DFT results

Calculations on the etch step (*Si)2(*SiF)Si• + COF2(g) → (*Si)2(*SiF)SiF + COF(g) (the dangling bond taking F from COF2) on Si(100)(2×1)-F, one F atop each dimer atom (simulation cell with a 1.18 nm² cross-section parallel to the surface) with transition-state theory on rev-vdW-DF2//r2SCAN+rVV10 (remark: r2SCAN+rVV10 missed its lab check on barriers; its electronic state is in doubt; semilocal DFT tends to lower or remove radicals' barriers) yield a base-10 logarithm of the forward rate per unoccupied site in s⁻¹, from the gas at 1 Torr, 25 °C of -9.6, a base-10 logarithm of the forward rate per unoccupied site in s⁻¹, from the gas at 1 Torr, 250 °C of -4.4, a base-10 logarithm of the forward rate per unoccupied site in s⁻¹, from the gas at 1 Torr, 600 °C of -1.4, a log10 of the unimolecular rate constant in s⁻¹ at 25 °C, adsorbed state to transition state of -3.8, a log10 of the unimolecular rate constant in s⁻¹ at 250 °C, adsorbed state to transition state of 3.3 and a log10 of the unimolecular rate constant in s⁻¹ at 600 °C, adsorbed state to transition state of 7.2.
With transition-state theory on RPBE//r2SCAN+rVV10, we obtain for the etch step (*O)3SiF + CF4(g) → (*O)2SiF2 + *OCF3 (CF4 breaking the Si-O back bond) on α-cristobalite SiO2(101) slab terminated by 4.9 single Si–OH groups per nm² of surface (computational cell spanning 1.63 nm² in the surface plane) (remark: r2SCAN+rVV10 missed its lab check on barriers) a log10 of the forward rate per vacant site (s⁻¹) from the gas at a reactant partial pressure of 1 Torr and 25 °C of -64.0, a log10 of the forward rate per vacant site (s⁻¹) from the gas at a reactant partial pressure of 1 Torr and 250 °C of -35.6 and a log10 of the forward rate per vacant site (s⁻¹) from the gas at a reactant partial pressure of 1 Torr and 600 °C of -20.3.
With transition-state theory on RPBE//r2SCAN+rVV10, we obtain for the reaction SiH3CH3(g) → SiH2CH3* + H* (dissociative adsorption) at the two atoms of one dimer (bare Ge and bare Ge) on clean Si0.5Ge0.5(001)-(2×1) strained to Si (−2.0%) (cell cross-section 2.36 nm² parallel to the surface) (remark: r2SCAN+rVV10 missed its lab check on barriers; one random arrangement of the alloy) a log10 of the rate in s⁻¹ per unoccupied site for gas-phase reactant at 1 Torr crossing the barrier at 400 °C of -3.8, a log10 of the rate in s⁻¹ per unoccupied site for gas-phase reactant at 1 Torr crossing the barrier at 600 °C of -2.3, a log10 of the rate in s⁻¹ per unoccupied site for gas-phase reactant at 1 Torr crossing the barrier at 800 °C of -1.3 and a log10 of the rate in s⁻¹ per unoccupied site for gas-phase reactant at 1 Torr crossing the barrier at 1000 °C of -0.6.